When an ordered monolayer of the alkyne C8H6 (R-C≡CH → RCC* + ½ H2, R = phenyl) on bare (110)-oriented tungsten surface is calculated with r2SCAN+rVV10 on rev-vdW-DF2 geometries (remark: this kind of calculation missed its lab check), the packing density with the lowest energy per molecule among 3.54, 4.04 and 4.72 is 3.54 molecules/nm². When an ordered monolayer of the carboxylic acid C13H26O2 (R-COOH → RCOO* + ½ H2, R = dodecyl) on bare (111)-oriented gold surface is calculated with rev-vdW-DF2 (remark: this kind of calculation missed its lab check; without the herringbone reconstruction), the packing density with the lowest energy per molecule among 3.92, 4.58 and 5.49 is 5.49 molecules/nm². We ran BEEF-vdW on rev-vdW-DF2 geometries on an ordered monolayer of the silanetriol C12H12O3Si (O-H* + R-Si(OH)3 → O-Si(OH)2R* + H2O, R = biphenyl-4-yl) on hydroxylated α-quartz SiO₂(0001) (9.7 geminal silanols/nm²) (remark: this kind of calculation missed its lab check; the silanes aren't cross-linked; at one density or more, includes a rearrangement of the surface) and found that its more stable of the coverages 3.25 and 4.87 by energy per molecule is 3.25 molecules/nm². We ran optB88-vdW on rev-vdW-DF2 geometries on an ordered monolayer of the thiol C18H38S (R-SH → RS* + H*, R = octadecyl, H* on a surface anion) on adsorbate-free monoclinic HfO₂(001) surface (remark: this kind of calculation missed its lab check; at one density or more, includes a rearrangement of the surface) and found that its more stable of the coverages 2.53 and 3.79 by energy per molecule is 3.79 molecules/nm².